At the DFT (r2SCAN) level, yttrium-doped Hf$_{0.5}$Zr$_{0.5}$O$_2$ in the polar Pca2_1 phase, Y on 6.25% of cation sites with compensating V_O on 1.56% of O sites ((111) film at +3% biaxial strain, one quasi-random Hf15Zr15Y2O63 cell, uniform polarization reversal through the tetragonal structure) (remark: not checked against measurements; the tetragonal structure is distorted) shows a switching barrier of 11.9 meV per formula unit, an energy of the reversed state relative to the start, with the dopants left in place of 7.3 meV per formula unit and a spontaneous polarization (half the charge switched along c) of 33.9 μC/cm².
At the PBE0-D3(BJ)//ωB97X-D3(BJ) level, the reactant complex of the gas-phase oxidative addition PtCl2(CO) + NH3 → PtH(NH2)Cl2(CO) (singlet) (remark: not checked against measurements) shows an enthalpy at 298 K relative to the separated reactants of -200.3 kJ/mol.
At the rev-vdW-DF2 level, CH$_3$N on Ni(111) shows a shortest bond from adsorbate N to surface Ni of 1.83 Å, a C-H bond length within the adsorbate of 1.10 Å and a C-N bond length within the adsorbate of 1.46 Å.
At the r2SCAN with semicore states level, an O atom (bonded to 2 In and 2 Zn at 2.01 to 2.25 Å) in a-In–Ga–Zn–O with cation ratio In:Ga:Zn = 1:3:6 (defect-free, quenched sample 4) (remark: such values missed their lab check; a learned potential made the glass) shows a quadrupole coupling C_Q of ¹⁷O of -1.47 MHz.
At the ωB97M-V//ωB97X-D3(BJ) level, cleavage of the Mg(CF$_3$)–Cl bond in gas-phase Mg(CF$_3$)Cl (remark: not checked against measurements) shows a bond dissociation energy at 0 K of 4.79 eV.
According to rev-vdW-DF2, the Cu_4 cluster on α-cristobalite SiO$_2$(101) with 4.9 Si-CH$_3$ groups per nm² (unreacted with the surface) (remark: the same calculation in r2SCAN+rVV10 missed its lab check; the flat form isn't level) has an energy of the heaped or upright form less the flat-lying form of -0.22 eV.
At the DFT (r2SCAN) level, O vacancy with added N near the amorphous HfO$_2$/amorphous InGa$_3$Zn$_2$O$_8$ interface (2.5 Å into the amorphous InGa3Zn2O8 from interface 1) (remark: one site in one model; includes a wider rearrangement of the stack; a lower structure may be missing; not checked against measurements) shows a binding energy (positive if bound) relative to a free N atom (charge +2 before and after) of 2.48 eV and a binding energy (positive if bound) relative to a free N atom (Fermi level at the CBM of amorphous InGa3Zn2O8) of 3.69 eV.
According to DFT (r2SCAN), monoclinic ZrO$_2$, space group P21/c, doped with barium (3.12% of cation sites) and containing 1.56% compensating oxygen vacancies (clamped to the polar phase's (001) plane at +1% biaxial strain, in its own lowest orientation, one quasi-random Zr31BaO63 cell) (remark: not checked against measurements) has an energy relative to the polar Pca21 film of -31.7 meV per formula unit.
According to ωB97M-V/SMD//B3LYP-D4 with no outer waters, [WF$_6$(OH)]- (solvent: water) (capped octahedral, singlet) has an intrinsic atomic orbital charge on W of 2.49 e, a mean intrinsic atomic orbital charge per F ligand of -0.53 e, an intrinsic atomic orbital charge on the hydroxide ligand of -0.28 e and an intrinsic atomic orbital charge on the most positive H of 0.431 e.
At the ωB97X-D3(BJ) level, the gas-phase ligand exchange Al(CH3CH(CH3)O)(CH3)2 + Si2H6 → AlH(CH3CH(CH3)O)(CH3) + CH3SiH2SiH3 shows an activation entropy at 298 K and 1 bar (from separated reactants, singlet path) of -204.4 J/(mol K) and a zero-point contribution to the activation enthalpy (from separated reactants, singlet path) of 11.4 kJ/mol.
According to transition-state theory on r2SCAN+rVV10, the reaction Ta(NtBu)(NMe2)3 → Ta(NtBu)(NMe2)2* + NMe2* (Ta(NtBu)(NMe2)3 = (tert-butylimido)tris(dimethylamido)tantalum) at a full inhibitor layer of (dimethylamino)trimethylsilane (bound by SiMe3(NMe2) → SiC5H14N* + ½ H2; 1.9 per nm²) on clean (0001) facet of Ru (1.57 nm² cell, gas at 10 Pa) (remark: not checked against measurements; from a constrained structure, not a true saddle; the inhibitors move aside, over an unknown barrier; the product can fall back, so it assumes a further step that takes 1 s; with estimated vibrations) has a log10 of the net rate per site in s⁻¹, ignoring competing reactions (150 °C) of -34.0, a log10 of the net rate per site in s⁻¹, ignoring competing reactions (250 °C) of -31.1 and a log10 of the net rate per site in s⁻¹, ignoring competing reactions (350 °C) of -29.1.
At the DFT (r2SCAN) level, CaZn2Ge2 (I4/mmm) shows a lattice constant a of 4.253 Å and a lattice constant c of 10.597 Å. Experiment gives it a = 4.21, c = 10.85 Å (ThCr2Si2 type).
According to DFT (r2SCAN), Ca solute atom at an Zr lattice site near the I2 SF on (0001) of Zr (zirconium) (P6$_3$/mmc, no. 194) (remark: this method missed its lab check; the reference site may not be converged) has a change in the fault energy per 1% of sites (estimated for a dilute random solution) of 1.0 mJ/m².
At the r2SCAN+rVV10 level, the surface obtained from bare rutile TiO$_2$(110) by removing 3.5 O per nm² and incorporating 2 F for every O lost (1.15 nm² cell) (remark: sensitive to the slab's thickness) shows a highest occupied level of the slab's upper half (relative to vacuum) of -8.62 eV and a lowest unoccupied level of the slab's upper half (relative to vacuum) of -6.20 eV.
At the DFT-PBEsol level, monoclinic HfO$_2$ (space group P21/c) in which strontium substitutes for 6.25% of the cations, filling one by one consecutive cation layers normal to b of the polar phase, and 3.12% of the oxygen sites are left empty to compensate (stress-free, Hf30Sr2O62 cell) (remark: not checked against measurements) shows a shortest edge of the pseudocubic cell of 5.104 Å, a middle edge of the pseudocubic cell of 5.228 Å and a longest edge of the pseudocubic cell of 5.296 Å.
At the RPBE//rev-vdW-DF2 level, the reaction SiH3I* → SiH3* + I* on Si-terminated ZrSi2(021) (axes c < a < b) (remark: not checked against measurements) shows a reaction energy (each species adsorbed separately) of -1.51 eV.
According to HSE06 on r2SCAN geometries, a Ga atom (bonded to 4 O; 2.91 Å from the defect) at interstitial H (charge -1; as H on metal; nearest metals Ga at 1.5 Å, Ga at 2.9 Å, Ga at 2.9 Å, Ga at 3.0 Å and Ga at 3.0 Å) in amorphous-phase Ga$_2$O$_3$ (remark: such values missed their lab check; a learned potential made the glass; usually not the lowest form at this charge; includes a lasting rearrangement of the glass) has a quadrupole coupling C_Q of ⁷¹Ga of -17.7 MHz.
At the DFT (r2SCAN) level, an O atom (neighbours Ga at 1.85 Å (which has 3 O), Zn at 1.96 Å (4 O), Zn at 2.02 Å (4 O); 2.94 Å from the defect) at an O vacancy (charge +1; the missing O was bonded to 1 Ga and 2 Zn; nearest metals Ga at 1.7 Å, Zn at 1.9 Å, Zn at 2.3 Å, Zn at 3.3 Å and Zn at 3.6 Å) in a-Ga-Zn-O (cation ratio Ga:Zn = 1:5) (remark: a learned potential made the glass; the structure isn't a minimum in HSE06; this form is never the stable one in HSE06) shows a net s spin on the atom (in its PAW sphere) of 0.004 electrons and a net p spin on the atom (in its PAW sphere) of 0.049 electrons.
At the r2SCAN-D4//ωB97X-D3(BJ) level, the gas-phase dissociative electron attachment e⁻ + InH(OtBu) → In(OtBu) + H⁻ (remark: not checked against measurements) shows a thermochemical threshold energy at 0 K of 0.36 eV.
According to HISS, a normal Si-Si linkage near the interface of Si-lattice-matched strained Si$_{0.5}$Ge$_{0.5}$(001) with SiO$_2$ (1.6 Å into the Si0.5Ge0.5 from interface 1, total charge 0, reaction: Si-Si + H2 → Si-H + H-Si) (remark: one path at one site in one model; the reactants have a lower arrangement; not checked against measurements) has an energy of the initial state relative to the neutral site alone and H2 in the gas of 0.81 eV.
According to r2SCAN+rVV10, TiO$_2$:Zn (rutile, 1 Zn_Ti + 1 V_O in 12 f.u.) (lowest arrangement found, stress-free, space group Pm) (remark: not checked against measurements) has an effective coordination number of Zn of 5, a largest displacement of Zn from its ideal site of 0.12 Å and a largest displacement of O from its ideal site of 0.17 Å.
At the rev-vdW-DF2 level, (1,5-cyclooctadiene)(ethylcyclopentadienyl)iridium adsorbed on bare Cu(111) (coverage 0.67 per nm², intact) (remark: the same calculation in r2SCAN+rVV10 missed its lab check) shows an adsorption energy (negative if bound) of -0.93 eV.
According to hybrid DFT (HSE06), interstitial chlorine in amorphous InGaZnO$_4$ quenched at 3 K/ps (at a site where it rests at charge -1 as a chloride ion, with Cl bonded to Ga at 2.47 Å, Zn at 2.79 Å, Zn at 2.81 Å, Fermi level at the conduction band minimum, against ½Cl2) (remark: a learned potential made the glass; not checked against measurements; one site in one model) has a formation energy (charge -1) of -0.22 eV.
According to r2SCAN on r2SCAN+rVV10 geometries, a C atom (bonded to 2 H and 2 C; one of 4 alike) of intact adsorbed HexSH on clean TiN(100) surface (coverage 0.86 per nm²) has a Bader charge of C (ground state) of 0.10 e and a range of the initial-state C 1s shifts over the like atoms (highest less lowest) of 0.52 eV.